Calculated properties

| Formula | Space group | Case | Method | Remark | Result |
|---|---|---|---|---|---|
| Ca2Mg6Y intermetallic | P6/mmm | (10-10) surface plane, slab thickness = 7.9 Å | LDA | doubtful: it includes the strain energy of another functional's geometry | surface energy per unit area 0.75 J/m² |
| PbSnS2 (lead tin sulfide) | R-3m | Sb_Sn, sublattice concentration 1/7 | r²SCAN | - | a 4.156 Å; lattice constant c 20.54 Å; ⟨dNN⟩ (dopant site, 6-fold coordination) 2.807 Å; relative change in volume per atom -0.086 % |
| TiMnRhSn intermetallic | F-43m | neutral V_Sn, 32-atom supercell, referenced to the pure elements | GGA-PBEsol | - | defect formation energy 4.07 eV |
| Ag2TeI4 | I4/m | P substituting for Te, 1 in 4 | r²SCAN | - | total spin moment per cell 0.998 μ_B; maximum site-projected spin moment 0.373 μ_B |
| Nb2Ga3Al3 intermetallic | P-4m2 | neutral Ga_Al (next to 4 Al, 4 Ga and 4 Nb), 32-atom host supercell | r²SCAN | - | average outward displacement of the defect's nearest neighbors 0.005 Å; maximum atomic displacement in the host lattice 0.009 Å |
| Nb6Zn2MgIn3 intermetallic | I4mm | - | r²SCAN | - | density of states N(E) averaged over approximately EF ± 0.4 eV 0.436 states/eV per atom; energy relative to the composition-weighted average of Nb3ZnIn2 and Nb3ZnMg2 in their P4/mmm forms -36.90 meV atom⁻¹ |
| Y3AgGa12 intermetallic | P4/mmm | neutral V_Ga (site 1 of 5), 32-atom host supercell | r²SCAN | - | density of states N(E) averaged over approximately EF ± 0.4 eV 0.338 states/eV per atom |
| BiSb3Se4Te2 | Cm | two-dimensional structure, 1 layer thick | r²SCAN+D3(BJ) | - | ionization potential (IP) 5.72 eV |
| AgCu4Al3 | Pmma | Pb substituting for Ag, 1 in 4 | WC | doubtful: it includes the strain energy of another functional's geometry | substitution energy 1.90 eV |
| Pt2CuIn4 | R-3m | - | HSE | - | calculated bandgap energy 0.00 eV |
| W2TiSiC4 | P3m1 | - | r²SCAN+SOC | doubtful: it includes the strain energy of another functional's geometry | ΔHf 0.13 eV per atom |
| Mg2ZnHgSe4 (magnesium zinc mercury selenide) | Cm | - | GGA-PBEsol | - | mean separation ⟨d⟩ between mercury and its 4 closest neighbors 2.643 Å; mean separation ⟨d⟩ between zinc and its 4 closest neighbors 2.472 Å |